Calculated properties

compound; symmetry; functional; average distance from Sb to its 7 nearest neighbors [angstrom]; average distance from Bi to its 7 nearest neighbors [angstrom]
In3Au6BiSb2; Cm, No. 8; DFT (r2SCAN); 2.950; 3.028